Crystal; Space group; System; Functional; Remark; Surface formation energy [J m-2]
orthorhombic Pd3 Ti2(0 0 1) slab; Cmcm; 4.6 Å thick film; DFT (PBE); doubtful: it includes the strain energy of another functional's geometry; 1.59
rock-salt silver(I) bromide(0 0 1) slab; -; 14.6 Å thick film; DFT-LDA; doubtful: it includes the strain energy of another functional's geometry; 0.33
orthorhombic ordered W₀.₅Mo₁.₅N(0 1 0) slab; Imm2; 4.2 Å thick film; PET-MAD-S 1.6 (machine-learned potential); -; 2.21
tetragonal Mo3 N4 Ta3(1 1 0) slab; P4mm; 6.5 Å thick film; PET-OMat-S (machine-learned potential); -; 1.84
tetragonal hafnia (HfO₂); P4₂/nmc; (1 0 0) surface, 3.5 Å thick film; DFT-LDA; -; 1.25
monoclinic ordered Hf₀.₅Ti₀.₅O₂(0 0 1) slab; C2/m; 6.5 Å thick film; optB88-vdW; doubtful: it includes the strain energy of another functional's geometry; 1.38
hexagonal Co1 Fe1(112̄0) slab; P6̄m2; 6.1 Å thick film; EAM (force field); -; 2.05
cubic lead(II) telluride (PbTe); Fm3̄m; (1 1 0) surface, 18.1 Å thick film; DFT (PBE); doubtful: it includes the strain energy of another functional's geometry; 0.26
hexagonal Mg1 Pb2(112̄0) slab; P6̄m2; 5.2 Å thick film; DFT (PBEsol); -; 0.44
matlockite-type BaFCl; P4/nmm; (100) surface, 4.4 Å film; PET-OMAD-S (machine-learned potential); -; 0.33
wurtzite InSb; P63mc; (11-20) surface, 7.0 Å film; DFT (PBE); -; 0.32
CrFe2Al; Fm-3m; (110) surface, 4.0 Å film; MACE-MPA-0 (machine-learned potential); -; 2.06